Simulation summary

r²SCAN predicts that monoclinic Al5Cu4Ru (No. 12) has a volume of 14.0 Å^3/atom.

GGA-PBEsol gives K2GaBSe4 (Ama2) a volume of 27.3 Å^3/atom.

GGA-PBEsol predicts that monoclinic FeMnNi3Pd2Pt (No. 6) (4.5 GPa) has a volume of 12.4 Å^3/atom.

mBEEF predicts that Ac2HfN2Te2 (I4/mmm) has a volume of 25.3 Å^3/atom.